Computed values

According to optPBE-vdW, ZnPd$_4$Sc$_5$ (space group P4/mmm, tetragonal) has a D(E) averaged from about 0.2 eV below to about 0.2 eV above E$_F$ of 0.759 states/eV per atom. At the PBEsol+DMFT level, neutral antisite iron on the manganese sublattice in Al$_2$Rh$_2$FeMnTi$_2$ (space group P$\bar{4}$m2, tetragonal) (32-atom host supercell) shows a largest screened d-shell local moment in the paramagnetic phase of 2.617 μ_B and a max. instantaneous d moment of 2.965 μ_B.